DFT results

Calculations on WTi₂VS₈ (Cmm2) ((001)-plane biaxial strain: +2.4%) with DFT-PBEsol yield a mean density of states in a window of roughly ±0.4 eV centred on E_F of 0.588 states/eV per atom, an E(ε) − E(0) of 12.93 meV atom⁻¹ and an average of the two in-plane principal stresses (tension taken as positive) of 4.682 GPa.

With revTPSS, we obtain for V₂WMoTe₈ (P3m1) a mean density of states in a window of roughly ±0.4 eV centred on E_F of 0.309 states/eV per atom, a spin polarization P close to the Fermi level of -17.57 % and a largest local magnetic moment (spin contribution) of 0.927 μ_B.

With DFT-PBEsol, we obtain for Hf₈C₃N₃ (C2/m) ((001)-plane biaxial strain: -2%) a mean density of states in a window of roughly ±0.4 eV centred on E_F of 0.424 states/eV per atom, an E(ε) − E(0) of 14.96 meV atom⁻¹ and an average of the two in-plane principal stresses (tension taken as positive) of -9.307 GPa.

With revTPSS, we obtain for NbTi₃O₈ (C2/m) ((001)-plane biaxial strain: +1.5%) (remark: doubtful) a mean density of states in a window of roughly ±0.4 eV centred on E_F of 0.336 states/eV per atom and a spin polarization P close to the Fermi level of 47.14 %.

Calculations on NbWMo2Se8 (P3m1) (-3% biaxial strain in the (0001) plane, other dimensions held) with PBE+D3(BJ) yield a mean density of states in a window of roughly ±0.4 eV centred on E_F of 0.249 states/eV per atom, an E(ε) − E(0) of 27.34 meV atom⁻¹ and an average of the two in-plane principal stresses (tension taken as positive) of -7.505 GPa.

Calculations on NbZrSi2O8 (I-4m2) with DFT-PBEsol yield a mean density of states in a window of roughly ±0.4 eV centred on E_F of 0.238 states/eV per atom.

With DFT-PBE, we obtain for NbWCN (Cm) a mean density of states in a window of roughly ±0.4 eV centred on E_F of 0.136 states/eV per atom.

With AM05, we obtain for C14 ScFe₂ (P6₃/mmc) (NSP calculation) a mean density of states in a window of roughly ±0.4 eV centred on E_F of 1.495 states/eV per atom.

Calculations on polydymite (Ni₃S₄) ((001)-plane biaxial strain: -2.4%) with RPBE yield a mean density of states in a window of roughly ±0.4 eV centred on E_F of 0.554 states/eV per atom.

With DFT (LDA), we obtain for CdSnO₂ (Pm) (in the unit cell of MgSnO₂) a mean density of states in a window of roughly ±0.4 eV centred on E_F of 0.094 states/eV per atom.

Calculations on Co₃NiSi₈ (Pmmm) with DFT-PBEsol yield a mean density of states in a window of roughly ±0.4 eV centred on E_F of 0.277 states/eV per atom.

With DFT (LDA), we obtain for MgCuSe2 (P4mm) a mean density of states in a window of roughly ±0.4 eV centred on E_F of 0.374 states/eV per atom.